First-principles data

Task: estimate the optB88-vdW result for Pb2SnHfO6 (space group P4/mmm) (remark: doubtful).
Answer: hole effective mass (harmonic mean over directions) 1.605 m_e

Task: estimate the SevenNet-l3i5 (machine-learned potential) result for Sr2ZrNbO6 (space group P4/mmm) (external pressure of 6 GPa).
Answer: mean atomic volume 14 A^3/atom

Q: What does DFT (PBEsol) give for Zr3Mo3GaSn (space group R3) (+0.75% [1-100] uniaxial strain)?
A: The average DOS within approximately ±0.2 eV of the Fermi level is 1.107 states/eV per atom, the E(ε) − E(0) is 0.280 meV atom⁻¹ and the uniaxial stress (tension positive) is 0.909 GPa.

Q: What does optB88-vdW give for a two-dimensional structure of NbSe2 (niobium diselenide)?
A: The average DOS within approximately ±0.2 eV of the Fermi level is 0.940 states/eV per atom.